Calculated properties

r²SCAN+rVV10 predicts that HfCl4 adsorbed on a full inhibitor layer of (tert-butyl)(dimethylamino)dimethylsilane (bound by SiMe2(tBu)(NMe2) → SiC8H20N* + ½ H2; 2.0 per nm²) on bare W(110) (1.48 nm² cell) (remark: it binds more strongly between the inhibitors) has a shortest distance from the molecule's Cl to an inhibitor's H of 2.91 Å, a height of the precursor's Hf above the undisturbed layer's top heavy atom of 1.3 Å and a net Bader charge of the adsorbed molecule of -0.03 e.
r²SCAN+rVV10 predicts that MoCl5 adsorbed on a full inhibitor layer of phenol (bound by phenol → C6H5O* + ½ H2; 5.6 per nm²) on clean (100) surface of TiN (cell footprint 1.78 nm²) (remark: its electronic state is in doubt; the adsorbed precursor is ionized, so this holds only at about one per cell) has a shortest distance from the molecule's Cl to an inhibitor's H of 2.69 Å, a height of the precursor's Mo above the undisturbed layer's top heavy atom of 3.7 Å and a net Bader charge of the adsorbed molecule of -0.65 e.
r²SCAN+rVV10 predicts that MoCl5 adsorbed on a full inhibitor layer of phenylphosphonic acid (bound by PhPO3H2 + OH* → PC6H6O3* + H2O; 3.6 per nm²), less one molecule per cell, on amorphous Al2O3 with 7.2 OH per nm² (1.11 nm² cell) (remark: one patch of a glass that a learned potential made; the reference layer relaxed to a lower form; the slab has a lower form) has a shortest distance from the molecule's Cl to an inhibitor's H of 2.13 Å, a shortest distance from the molecule's Mo to an inhibitor's O of 2.18 Å, a height of the precursor's Mo above the undisturbed layer's top heavy atom of -1.1 Å and a net Bader charge of the adsorbed molecule of -0.17 e.
r²SCAN+rVV10 predicts that MoCl5 adsorbed on a full inhibitor layer of phenylphosphonic acid (bound by PhPO3H2 → PC6H6O3* + ½ H2; 2.0 per nm²) on bare Mo(110) (1.54 nm² cell) (remark: the adsorbed precursor is ionized, so this holds only at about one per cell) has a shortest distance from the molecule's Cl to an inhibitor's H of 2.10 Å, a height of the precursor's Mo above the undisturbed layer's top heavy atom of 1.3 Å and a net Bader charge of the adsorbed molecule of -0.90 e.
r²SCAN+rVV10 gives HfCl4 adsorbed on a full inhibitor layer of butyl(dimethylamino)dimethylsilane (bound by SiMe2(nBu)(NMe2) + H* → SiC6H15* + C2H7N; 2.5 per nm²) on non-crystalline HfO$_2$ with 6.7 surface OH groups per square nanometer (cell footprint 1.19 nm²) (remark: one patch of a glass that a learned potential made) a shortest distance from the molecule's Cl to an inhibitor's H of 2.75 Å, a height of the precursor's Hf above the undisturbed layer's top heavy atom of 0.0 Å and a net Bader charge of the adsorbed molecule of 0.01 e.